Calculated properties

cubic SrCaSi in F-43m, #216
functional: PET-MAD-S 1.6+D3(BJ) (machine-learned potential)
formation enthalpy: -0.50 eV atom⁻¹

cubic CdCu4Sc in F-43m, #216
functional: MS2
formation enthalpy: -0.24 eV atom⁻¹

AlHf2N MAX phase in P6_3/mmc, #194
functional: r2SCAN+rVV10
formation enthalpy: -1.26 eV atom⁻¹

rhombohedral AlIn3Sb4 in R3m, #160
functional: optB88-vdW
formation enthalpy: -0.14 eV atom⁻¹

rhombohedral NiPdSi4 in R-3m, #166
functional: TPSS
formation enthalpy: -0.22 eV atom⁻¹

orthorhombic MoCoTi in Imma, #74
functional: DFT (r2SCAN)
formation enthalpy: -0.02 eV atom⁻¹

orthorhombic lanthanum orthoantimonate (LaSbO4) in Cmmm, #65
functional: DFT (LDA)
formation enthalpy: -2.50 eV atom⁻¹

trigonal AlIn2As3 in P-3m1, #164
functional: MS1
formation enthalpy: -0.10 eV atom⁻¹

trigonal InScN2 in P3m1, #156
functional: MS-B86bl
formation enthalpy: -0.67 eV atom⁻¹

Ca3In2Ga in Cmmm
functional: rev-vdW-DF2
formation enthalpy: -0.50 eV atom⁻¹

BaInSnH in P3m1
functional: PET-OMAD-S (machine-learned potential)
formation enthalpy: -0.50 eV atom⁻¹

L12 Rh3Nb
functional: SCAN
remark: doubtful: it includes the strain energy of another functional's geometry
formation enthalpy: -0.61 eV atom⁻¹